First-principles data

the aqueous cleavage of the Si-N bond of Si(NH2)2F-NHSiH3 (a cluster model of silicon nitride) by F⁻, 1 further explicit water, etchant at 1 mol/L, associative path | DLPNO-CCSD(T)/CBS//B3LYP-D4 plus ωB97M-V/SMD solvation (remark: this method missed its lab check; with so few waters the separated reactants lie too high, so the etchant seems too reactive; ωB97M-V's Si-N barriers are far below those from measured etch rates) | effective activation Gibbs energy at 25 °C (maximum rise above the lowest preceding minimum, reactants included): 87.9 kJ mol⁻¹ | log10 of the reaction rate per bond in 1/s from the Eyring equation at 25 °C with 1 M etchant: -2.6
hydrolytic cleavage of the Si–N bond of SiF2-NH in the cyclic silicon nitride cluster SiF2NH(SiH2NH)2 by aqueous acid (H3O⁺), 3 further explicit waters, etchant at 1 mol/L, an alternative to the lowest path found, associative path | LC-ωPBE-D3(BJ)/SMD//B3LYP-D4 (remark: this method missed its lab check; rough, as a constrained structure stands in for a saddle; ωB97M-V's Si-N barriers are far below those from measured etch rates) | effective activation Gibbs energy at 25 °C (maximum rise above the lowest preceding minimum, reactants included): 60.3 kJ mol⁻¹
the aqueous cleavage of the Si-H bond of Si(GeH3)F2-H (a cluster model of SiGe) by water, 3 further explicit waters, in pure water, an alternative to the lowest path found, associative path | ωB97M-V/C-PCM//B3LYP-D4 (remark: this method missed its lab check; rough, as a constrained structure stands in for a saddle) | effective activation Gibbs energy at 25 °C (maximum rise above the lowest preceding minimum, reactants included): 76.3 kJ mol⁻¹
aqueous cleavage of the Si-Si bond of Si(NH2)3-SiH3 (a cluster model of silicon-rich nitride) by HF, 3 further explicit waters, etchant at 1 mol/L, associative path | LC-ωPBE-D3(BJ)/SMD//B3LYP-D4 (remark: this method missed its lab check; probably overstates the barrier, as another protonated group would leave first) | activation free energy at 25 °C (largest rise from the reactants or any earlier minimum, on or off the pathway): 61.4 kJ mol⁻¹ | log10 of the reaction rate per bond in 1/s from the Eyring equation at 25 °C with 1 M etchant: 2.0
bond-cleaving attack of water, assisted by ethylenediamine (en), on the Si–N bond of the Si3N4 cluster model Si(NHSiH3)3-NH2 in the aqueous phase, 3 further explicit waters, etchant at 1 mol/L, associative path | LC-ωPBE-D3(BJ)/SMD//B3LYP-D4 (remark: this method missed its lab check; ωB97M-V's Si-N barriers are far below those from measured etch rates) | effective activation Gibbs energy at 25 °C (maximum rise above the lowest preceding minimum, reactants included): 60.0 kJ mol⁻¹ | log10 of the reaction rate per bond in 1/s from the Eyring equation at 25 °C with 1 M etchant: 2.3
aqueous-phase scission of the tin–oxygen bond in Sn(OH)3-OSn(OH)3 (a molecular model for SnO2) by the H2PO4⁻ ion, 3 further explicit waters, etchant at 1 mol/L, a path on which the metal first binds the new group | r2SCAN-D4/SMD//B3LYP-D4 (remark: this method missed its lab check; the metal has fewer neighbors than in many solids, so may react far more easily than its film; the metal may hold too few waters; ωB97M-V's barriers on metals are below measured ones; forms with a further bridge, which can be much lower, were left out) | effective activation Gibbs energy at 25 °C (maximum rise above the lowest preceding minimum, reactants included): 39.6 kJ mol⁻¹ | log10 of the reaction rate per bond in 1/s from the Eyring equation at 25 °C with 1 M etchant: 5.9
Zr-N bond breaking at the oxidized surface of zirconium nitride (modeled by the cluster Zr(OH)3-NHZr(OH)3) by an aqueous F⁻ etchant, 3 further explicit waters, etchant at 1 mol/L, a path on which the metal first binds the new group | r2SCAN-D4/SMD//B3LYP-D4 (remark: this method missed its lab check; the metal has fewer neighbors than in many solids, so may react far more easily than its film; the metal may hold too few waters; ωB97M-V's barriers on metals are below measured ones; forms with a further bridge, which can be much lower, were left out) | effective activation Gibbs energy at 25 °C (maximum rise above the lowest preceding minimum, reactants included): 50.6 kJ mol⁻¹ | log10 of the reaction rate per bond in 1/s from the Eyring equation at 25 °C with 1 M etchant: 3.9
Si–O bond cleavage in Si(OH)3-OB(OH)3⁻ (borosilicate glass cluster model) by HF in aqueous solution, 3 further explicit waters, etchant at 1 mol/L, associative path | PBE0-D3(BJ)/SMD//B3LYP-D4 (remark: this method missed its lab check) | effective activation Gibbs energy at 25 °C (maximum rise above the lowest preceding minimum, reactants included): 63.6 kJ mol⁻¹ | log10 of the reaction rate per bond in 1/s from the Eyring equation at 25 °C with 1 M etchant: 1.6
cleavage of the Si-O bond in the hydrogen silsesquioxane model cluster SiH2(OSiH3)-OSiH3 by aqueous OH⁻, 3 further explicit waters, etchant at 1 mol/L, associative path | LC-ωPBE-D3(BJ)/SMD//B3LYP-D4 (remark: this method missed its lab check) | effective activation Gibbs energy at 25 °C (maximum rise above the lowest preceding minimum, reactants included): 43.7 kJ mol⁻¹ | log10 of the reaction rate per bond in 1/s from the Eyring equation at 25 °C with 1 M etchant: 5.1
Ge-Ge bond-breaking attack of OH⁻(aq) on the Ge(OH)3-GeH3 cluster model of germanium, 3 further explicit waters, etchant at 1 mol/L, associative path | LC-ωPBE-D3(BJ)/SMD//B3LYP-D4 (remark: this method missed its lab check; ωB97M-V's barriers for Ge and SiGe are far above those from measured etch rates) | effective activation Gibbs energy at 25 °C (maximum rise above the lowest preceding minimum, reactants included): 88.3 kJ mol⁻¹ | log10 of the reaction rate per bond in 1/s from the Eyring equation at 25 °C with 1 M etchant: -2.7
aqueous-phase hydrolysis of the Ti-O linkage by H3O⁺ in the Ti(OH)3-OTi(OH)3 cluster representing TiO2, 3 further explicit waters, etchant at 1 mol/L, hydrolysis | ωB97M-V/SMD//B3LYP-D4 (remark: this method missed its lab check; the metal has fewer neighbors than in many solids, so may react far more easily than its film; the metal may hold too few waters; ωB97M-V's barriers on metals are below measured ones; forms with a further bridge, which can be much lower, were left out) | effective activation Gibbs energy at 25 °C (maximum rise above the lowest preceding minimum, reactants included): 40.1 kJ mol⁻¹ | log10 of the reaction rate per bond in 1/s from the Eyring equation at 25 °C with 1 M etchant: 5.8
the aqueous cleavage of the Si-Ge bond of SiH3-GeH3 (a cluster model of SiGe) by OH⁻, 3 further explicit waters, etchant at 1 mol/L, associative path | DLPNO-CCSD(T)/CBS//B3LYP-D4 plus ωB97M-V/SMD solvation (remark: this method missed its lab check; ωB97M-V's barriers for Ge and SiGe are far above those from measured etch rates) | effective activation Gibbs energy at 25 °C (maximum rise above the lowest preceding minimum, reactants included): 58.2 kJ mol⁻¹ | log10 of the reaction rate per bond in 1/s from the Eyring equation at 25 °C with 1 M etchant: 2.6
the aqueous cleavage of the Si-N bond of Si(NHSiH3)3-NH2 (a cluster model of silicon nitride) by two HF, 3 further explicit waters, etchant at 1 mol/L, its parts already together, associative path | PBE0-D3(BJ)/SMD//B3LYP-D4 (remark: this method missed its lab check; ωB97M-V's Si-N barriers are far below those from measured etch rates) | effective activation Gibbs energy at 25 °C (maximum rise above the lowest preceding minimum, reactants included): 35.5 kJ mol⁻¹ | lg(k/s⁻¹) per bond from Eyring theory at 25 °C and c(preassociated etchant) = 1 mol/L: 6.6
attack of F⁻(aq) that cleaves the Ti–O linkage in Ti(OH)3–OSi(OH)3 (a molecular model of titanium silicate), 3 further explicit waters, etchant at 1 mol/L, a path on which the metal first binds the new group | ωB97M-V/SMD//B3LYP-D4 (remark: this method missed its lab check; the metal has fewer neighbors than in many solids, so may react far more easily than its film; the metal may hold too few waters; ωB97M-V's barriers on metals are below measured ones; forms with a further bridge, which can be much lower, were left out) | effective activation Gibbs energy at 25 °C (maximum rise above the lowest preceding minimum, reactants included): 46.0 kJ mol⁻¹ | log10 of the reaction rate per bond in 1/s from the Eyring equation at 25 °C with 1 M etchant: 4.7
Ge-H oxidation of the Ge model cluster GeH(GeH3)2-H by HO2⁻(aq), 1 further explicit water, etchant at 1 mol/L, one-step oxidation | LC-ωPBE-D3(BJ)/SMD//B3LYP-D4 (remark: this method missed its lab check; with so few waters the separated reactants lie too high, so the etchant seems too reactive; ωB97M-V's barriers for Ge and SiGe are far above those from measured etch rates) | effective activation Gibbs energy at 25 °C (maximum rise above the lowest preceding minimum, reactants included): 151.4 kJ mol⁻¹ | log10 of the reaction rate per bond in 1/s from the Eyring equation at 25 °C with 1 M etchant: -13.7
aqueous Si–N bond cleavage by HF and H3O⁺ at a SiH-NH corner site of the Si4(NH)6 cage model of silicon nitride (other corners H-terminated), 3 further explicit waters, etchant at 1 mol/L, its parts already together, associative path | ωB97M-V/C-PCM//B3LYP-D4 (remark: this method missed its lab check; in ωB97M-V/SMD the path only runs downhill; ωB97M-V's Si-N barriers are far below those from measured etch rates) | effective activation Gibbs energy at 25 °C (maximum rise above the lowest preceding minimum, reactants included): 0.0 kJ mol⁻¹ | lg(k/s⁻¹) per bond from Eyring theory at 25 °C and c(preassociated etchant) = 1 mol/L: 12.8